DFT results

Within r²SCAN, La2ScAg3 [P4/mmm] is found to have an interband part of Im ε(ω) at a photon energy of 3 eV of 7.7 and an interband part of Im ε(ω) at a photon energy of 5 eV of 5.2. Cs3LiU2S6 [C2/m] was studied in r2SCAN+rVV10, where its cesium 5p occupation number per atom equals 5.9, its cesium 5p band centre (filled states only, Fermi level at zero) equals -9.74 eV, its uranium 6d occupation number per atom equals 2.4, its uranium 5f occupation number per atom equals 2.9, its uranium 5f band centre (filled states only, Fermi level at zero) equals -1.18 eV and its sulfur 3p occupation number per atom equals 4.7. Cs3K3HgCl8 [R-3m] was studied in r2SCAN+rVV10, where its mean net atomic charge of Cs from Bader analysis equals 0.86 e, its mean net atomic charge of K from Bader analysis equals 0.86 e, its mean net atomic charge of Hg from Bader analysis equals 0.96 e and its mean net atomic charge of Cl from Bader analysis equals -0.76 e. Within r2SCAN+rVV10, TlCuOsCl6 [C2] is found to have an absolute value of the spin moment μS at the Cu site (SOC included) of 0.38 μ_B, an absolute value of the spin moment μS at the Os site (SOC included) of 0.78 μ_B and a total spin magnetization with SOC of 1.88 μB per formula unit. Li3MnTi2Se6 [P-1] was studied in r²SCAN, where its density of states effective mass for electrons equals 2.0 m₀, its effective conduction band density of states (300 K) equals 7.3e+19 per cm³, its energy separation to the next conduction band of the same spin equals 0.02 eV, its mh* equals 2.0 m₀, its DOS effective mass m*_DOS (holes) equals 3.9 m₀ and its effective density of states at the valence band edge at 300 K equals 1.9e+20 per cm³. Within r2SCAN+rVV10, C22H28Br2N4O2PtS2 [P-1] is found to have an electron effective mass at 11° from the normal to the bc plane of 2.2 m₀, an electron effective mass at 19° from [011] of 5.2 m₀ and an effective mass of electrons at an angle of 19° to the crystallographic b axis of 20 m₀. C16H10I2O2 [C2/c] was studied in r2SCAN+rVV10, where its average Bader volume per C atom equals 10.6 Å3, its average Bader volume per H atom equals 6.4 Å3, its average Bader volume per O atom equals 18.4 Å3 and its average Bader volume per I atom equals 43.0 Å3. Within r²SCAN, Nb3CrMn2 [P4/mmm] is found to have a niobium 4d occupation number per atom of 4.2, a niobium 4d band centre (filled states only, Fermi level at zero) of -2.55 eV, a chromium 3d occupation number per atom of 5.1, a chromium 3d band centre (filled states only, Fermi level at zero) of -1.70 eV, a manganese 3d occupation number per atom of 5.9 and a manganese 3d band centre (filled states only, Fermi level at zero) of -1.83 eV.